Simulation summary

LDA on r2SCAN+rVV10 geometries gives a free-standing (001) film of 6 cation layers cut from monoclinic (P21/c) HfO2 (at +1.5% biaxial strain, bare) (remark: not checked against measurements) an E_surf (mean of both faces, relative to the equally strained crystal) of 2.0 J m⁻², an E_rel (ref. bulk m-phase, P21/c, at zero strain) of 604.9 meV per cation, a ΔE_bulk of the parent crystal at the same strain vs. the strain-free m-phase (P21/c) of 39.7 meV per cation and an absolute value of the vacuum-level discontinuity across the film of 0.00 eV. r2SCAN on r2SCAN+rVV10 geometries predicts that a free-standing (100) slab of antipolar orthorhombic (Pbca) ZrO2 with 2 cation layers (hkl relative to a 10.1 Å × 5.3 Å × 5.1 Å cell, unpassivated) (remark: not checked against measurements) has an E_surf (mean of both faces) of 1.7 J m⁻², a ΔE vs. bulk monoclinic (P21/c) of 1481.2 meV per cation, an energy of the parent bulk crystal relative to the bulk monoclinic (P21/c) phase of 39.8 meV per cation and an absolute value of the vacuum-level discontinuity across the film of 0.00 eV. r2SCAN on r2SCAN+rVV10 geometries predicts that an unsupported 5-cation-layer Hf0.5Zr0.5O2 (111) slab cleaved from the monoclinic P21/c phase (alternate-plane Hf/Zr ordering, N-for-O substitution at 1 × (2 for 3) per 49 Å² of each face) (remark: not checked against measurements) has an E_surf (mean of both faces, relative to the crystal and free NH3 and H2O at 0 K) of 3.1 J m⁻², a relative energy (references: monoclinic P21/c bulk, free NH3 and free H2O, 0 K) of 956.5 meV per cation, a total energy change from the clean film per replacement of 3 O by 2 N, with NH3 uptake and H2O release (exothermic if negative) of 5.253 eV and an absolute value of the vacuum-level discontinuity across the film of 0.09 eV.